Calculated properties

crystal & symmetry & method & remark & formation energy per atom [eV/atom] \\
\hline
Sr2RuSnO6 & I4/m & r²SCAN & not the ground state; doubtful: it includes the strain energy of another functional's geometry & -2.26 \\
SrMnO3 & Pm-3m & r²SCAN & not the ground state; doubtful: it includes the strain energy of another functional's geometry & -2.58 \\
TiMoS2Se2 & P3m1 & PBE+D3(BJ) & - & -0.97 \\
Al3NPAs & P3m1 & LDA & - & -0.61 \\
Pt3CoGe2Si2 & Pm & PET-OMat-S (machine-learned potential) & - & -0.52 \\
ScLiF4 & R-3m & PBE & - & -3.49 \\
TiHfGe2Si2 & C2 & PET-OMAD-S (machine-learned potential) & - & -0.55 \\
InGaO3 & R32 & PBE & - & -1.65 \\